SiO2 on Si(001), Si atom (bonded to 3 O at 1.62 to 1.63 Å and 1 Si at 2.40 Å; 1.3 Å from the defect's centre; 2.4 Å into the amorphous SiO2 from the interface) at an O vacancy (charge 0; 1.4 Å into the amorphous SiO2 from the interface) in a stack | HSE06 (remark: one small model of the interface) | ground-state Si partial charge from intrinsic atomic orbitals 1.43 e